First-principles data

[RPBE//rev-vdW-DF2] Al(N(CH3)2)I2 adsorbed on Al/Cu-terminated η2-CuAl(001) (axes b < c < a) (remark: the same calculation in rev-vdW-DF2 missed its lab check on binding energies): harmonic-oscillator adsorption free energy at 10 Pa, 200 °C = 0.02 eV, harmonic-oscillator adsorption free energy at 10 Pa, 300 °C = 0.32 eV, harmonic-oscillator adsorption free energy at 10 Pa, 400 °C = 0.62 eV
[r2SCAN+rVV10//rev-vdW-DF2] Al(N(CH3)2)2Cp adsorbate on the (110) face of RuAl terminated by aluminum and ruthenium (remark: the same calculation in rev-vdW-DF2 missed its lab check on binding energies; an adsorbate's ring lies on the surface, and has nearly left its metal; the slab's lower magnetic state isn't used): harmonic-oscillator adsorption free energy at 10 Pa, 200 °C = -2.70 eV, harmonic-oscillator adsorption free energy at 10 Pa, 300 °C = -2.32 eV, harmonic-oscillator adsorption free energy at 10 Pa, 400 °C = -1.95 eV
[RPBE//rev-vdW-DF2] Al(N(CH3)2)2(dmap) adsorbed on Al-terminated Ni2Al3(10-11), dmap: 1-dimethylamino-2-propoxide (remark: the same calculation in rev-vdW-DF2 missed its lab check on binding energies): harmonic-oscillator adsorption free energy at 10 Pa, 200 °C = 0.57 eV, harmonic-oscillator adsorption free energy at 10 Pa, 300 °C = 0.91 eV, harmonic-oscillator adsorption free energy at 10 Pa, 400 °C = 1.24 eV
[r2SCAN+rVV10//rev-vdW-DF2] Al(hfac)(CH3)2 adsorbed on Rh(100), hfac: hexafluoroacetylacetonate (remark: the same calculation in rev-vdW-DF2 missed its lab check on binding energies): harmonic-oscillator adsorption free energy at 10 Pa, 200 °C = -1.99 eV, harmonic-oscillator adsorption free energy at 10 Pa, 300 °C = -1.64 eV, harmonic-oscillator adsorption free energy at 10 Pa, 400 °C = -1.29 eV
[r2SCAN+rVV10//rev-vdW-DF2] NiCp(NO) adsorbed on Al-terminated NiAl(100) (remark: the same calculation in rev-vdW-DF2 missed its lab check on binding energies; an adsorbate's ring lies on the surface, and has nearly left its metal): harmonic-oscillator adsorption free energy at 10 Pa, 200 °C = -2.89 eV, harmonic-oscillator adsorption free energy at 10 Pa, 300 °C = -2.60 eV, harmonic-oscillator adsorption free energy at 10 Pa, 400 °C = -2.31 eV